DFT results

| Crystal | System | Theory | Remark | Result |
|---|---|---|---|---|
| GaAs | Ir at an interstitial site, charge -1, atom: As with 4 Ga at 2.41 to 2.79 Å and 1 Ir at 2.48 Å, 2.5 Å from the defect | HSE06 ΔSCF on r2SCAN geometries | such values missed their lab check; one k-point can split like atoms by about 0.3 eV | As 3d core-electron binding energy shift (ΔCEBE) relative to the pristine lattice -0.45 eV |
| Al2O3-covered, arsenic-terminated In0.5Ga0.5As(001) | As atom (bonded to 1 Ga at 2.41 Å, 1 Al at 2.56 Å and 1 In at 2.69 Å; 4.2 Å from the defect's centre; 0.6 Å into the In0.5Ga0.5As from the interface) at an As dangling bond (backed by one As, one Ga and one In) with S in place of the As (charge -2; 1.0 Å into the In0.5Ga0.5As from the interface) in a stack | r2SCAN ΔSCF on HSE06 geometries | atoms' shifts narrowly missed their lab check; one small model of the interface; the alloy is an ordered stand-in; includes a wider rearrangement of the stack | shift in the arsenic 3d core-electron binding energy from its mean inside the pristine In0.5Ga0.5As -1.02 eV |